Compound, Symmetry, Case, Functional, Result
TiAlN2, I41/amd, "S trapped at a vacancy of N, S next to 3 Al and 3 Ti and 2 N", r2SCAN meta-GGA, shortest sulfur-aluminum distance 2.19 angstrom; shortest sulfur-titanium distance 2.27 angstrom; shortest sulfur-nitrogen distance 2.84 angstrom; off-centre distance of sulfur from the closest ideal nitrogen site (vacated) 0.02 angstrom
ScAl, Pm-3m, "interstitial S, most favorable position, S surrounded by 2 Al and 4 Sc atoms", r2SCAN meta-GGA, shortest sulfur-aluminum distance 2.22 angstrom; shortest sulfur-scandium distance 2.43 angstrom; distance from S to the nearest ideal Al lattice site 1.69 angstrom